Computed values

gaseous 1-ethylcyclopentadiene (EtCpH), C atom (bonded to 3 H and C), free molecule by PBEsol ΔSCF on r²SCAN+rVV10 geometries → core-level C 1s binding energy (from the vacuum level, calibrated to one measured line) 290.53 eV, core-level C 1s binding-energy shift (relative to C bonded to 4 H in gaseous CH4) -0.31 eV